Simulation summary

Task: estimate the r2SCAN+rVV10 with HSE06 band edges result for Cd-site Li in CdSc2Se4 [Fd-3m, cubic].
Answer: acceptor level (0/−) above Ev 0.04 eV and acceptor level (0/−) below Ec 1.31 eV